When one CH4 molecule in amorphous SiO2 of low density (at one cell's bottleneck, in a ring of 10 Si and 10 O atoms, centred 2.07 Å from the nearest atom of the undisturbed glass, closest contact H to O 2.31 Å, at the transition state) is calculated with r²SCAN+rVV10 (remark: the glass is a bond-switching model), the net molecular charge (Bader) is 0.02 e, the largest bond distance within the molecule is 1.090 angstrom, the largest single-atom displacement of the glass network is 1.63 angstrom, the host strain energy is 0.64 eV and the strain energy still stored in the matrix after removal of the gas species is 0.31 eV.
When one H2O molecule in B- and P-doped silica glass with B:P:Si = 3:2:14 (simulated as Si₂₈B₆P₄O₇₅) (at one cell's lowest site, centred 1.93 Å from the nearest atom of the undisturbed glass, closest contact H to O 1.44 Å, at rest) is calculated with r²SCAN+rVV10 (remark: the glass is a bond-switching model), the net molecular charge (Bader) is -0.05 e, the largest bond distance within the molecule is 1.020 angstrom, the largest single-atom displacement of the glass network is 0.37 angstrom and the host strain energy is 1.73 eV.